{"formula": "LiAlB2", "sg": "R-3m, no. 166", "xc": "DFT (r2SCAN)", "crystallographic density Dx [g/cm3]": 2.11, "atomization energy per atom [eV per atom]": 4.54, "density of states at the Fermi level [per eV per atom]": 0.216}
{"formula": "KPtAg", "sg": "P4/mmm", "xc": "DFT (r2SCAN)", "crystallographic density Dx [g/cm3]": 5.54, "energy above the lowest-energy combination of other phases [meV atom⁻¹]": 773, "atomization energy per atom [eV per atom]": 2.53, "density of states at the Fermi level [per eV per atom]": 0.98}
{"formula": "ZnMoTeO6", "sg": "P2_12_12, no. 18", "xc": "DFT (r2SCAN)", "crystallographic density Dx [g/cm3]": 5.37, "energy above the lowest-energy combination of other phases [meV atom⁻¹]": 4, "atomization energy per atom [eV per atom]": 4.61, "experiment": "density = 5.3 g/cm³ (orthorhombic, directly measured, not from cell)"}
{"formula": "BaMgB2O5", "sg": "C2", "xc": "DFT (r2SCAN)", "crystallographic density Dx [g/cm3]": 3.70, "energy above the lowest-energy combination of other phases [meV atom⁻¹]": 23, "atomization energy per atom [eV per atom]": 6.28}
{"formula": "HfTiSi", "sg": "P4/nmm, no. 129", "xc": "DFT (r2SCAN)", "crystallographic density Dx [g/cm3]": 8.19, "atomization energy per atom [eV per atom]": 6.02, "density of states at the Fermi level [per eV per atom]": 0.475}
{"formula": "NaTl3Te4", "sg": "I422", "xc": "r2SCAN+rVV10", "crystallographic density Dx [g/cm3]": 7.44, "energy above the lowest-energy combination of other phases [meV atom⁻¹]": 40, "atomization energy per atom [eV per atom]": 2.67}
{"formula": "Th4Si3As", "sg": "Pm-3m, no. 221", "xc": "DFT (r2SCAN)", "crystallographic density Dx [g/cm3]": 8.16, "energy above the lowest-energy combination of other phases [meV atom⁻¹]": -6, "atomization energy per atom [eV per atom]": 6.04, "density of states at the Fermi level [per eV per atom]": 0.39}
{"formula": "RaHfSeS2", "sg": "Ima2, no. 46", "xc": "r2SCAN+rVV10", "crystallographic density Dx [g/cm3]": 6.96, "energy above the lowest-energy combination of other phases [meV atom⁻¹]": 25, "atomization energy per atom [eV per atom]": 5.48}
{"formula": "SrPdN", "sg": "P4_2/mmc, no. 131", "xc": "DFT (r2SCAN)", "crystallographic density Dx [g/cm3]": 6.15, "energy above the lowest-energy combination of other phases [meV atom⁻¹]": 62, "atomization energy per atom [eV per atom]": 4.16, "density of states at the Fermi level [per eV per atom]": 0.40}
{"formula": "PbTaS2", "sg": "P-6m2", "xc": "optB86b-vdW", "crystallographic density Dx [g/cm3]": 9.15, "density of states at the Fermi level [per eV per atom]": 0.29}
{"formula": "KCo2Se2Br2", "sg": "Immm", "xc": "r2SCAN+rVV10", "crystallographic density Dx [g/cm3]": 5.13, "energy above the lowest-energy combination of other phases [meV atom⁻¹]": 148, "atomization energy per atom [eV per atom]": 3.48, "density of states at the Fermi level [per eV per atom]": 0.26}
{"formula": "zirconium carbosulfide (Zr2CS)", "sg": "R-3m, no. 166", "xc": "DFT (r2SCAN)", "crystallographic density Dx [g/cm3]": 6.01, "energy above the lowest-energy combination of other phases [meV atom⁻¹]": 69, "density of states at the Fermi level [per eV per atom]": 0.32, "experiment": "Zr2CS (P63/mmc): density = 6.2 g/cm³"}